First-principles data

BiVN2F2 (Cmmm, no. 65) by MACE-MPA-0 (machine-learned potential) => lowest zone-center optical phonon frequency (negative if imaginary) -150.4 cm-1
BaSrHf2O6 (I-42m) by DFT (PBE) => lowest zone-center optical phonon frequency (negative if imaginary) 16.52 cm-1